Calculated properties

Ti13Se8S18 (P-3, no. 147), (0001) slab
functional: r2SCAN+rVV10
work function Φ: 5.8 eV

Ra2OsO6 (Fm-3m)
functional: r²SCAN
elastic shear modulus: 24 GPa
Young's modulus: 64 GPa

Li7BiS2 (I41md, no. 109), (101) slab, another cut
functional: r2SCAN+rVV10
remark: may be polar
surface energy per unit area: 0.6 J m-2

Rb8WMo8Sb6TeO48 (C2, no. 5)
functional: r²SCAN
formation energy from the elements: -2.0 eV/atom

KMoO3 (Cmcm, no. 63)
functional: r²SCAN
compression modulus: 155 GPa

AgNb2O6 (Pbcn, no. 60)
functional: r²SCAN
net spin moment: 0.0 μB per atom

BaSrPtGaO2 (P4/nmm, no. 129), (001) slab
functional: r²SCAN
surface energy per unit area: 0.3 J m-2

W2Se3S (R3m, no. 160)
functional: the study of doping limits (r2SCAN+rVV10, against HSE06's band edges)
p-type pinning energy relative to the VBM: -1.52 eV
n-type doping limit (E_CBM − EF): -0.97 eV

MgBeTe2 (I-42d, no. 122)
functional: r2SCAN+rVV10
computed VBM–CBM gap: 2.5 eV

Ni2SiP (Pbca, no. 61)
functional: r²SCAN
compression modulus: 174 GPa

Ni2PdGa3 (Cmmm), (041) surface, no spin
functional: r²SCAN
surface energy per unit area: 1.5 J m-2

V5S6 (C2/m, no. 12)
functional: r²SCAN
net spin moment: 0.0 μB per atom